Simulation summary

compound, case, theory, remark, energy of the segregated solute minus that of the solute on a substitutional site in bulk Rh [eV]
fluorine at the Σ9 (221)[1-10] symmetric tilt grain boundary in fcc rhodium, "X_Rh substitutional at the GB, distance to GB plane 0.7 Å, one X atom per 0.87 nm²", r2SCAN, this method missed its lab check, -1.09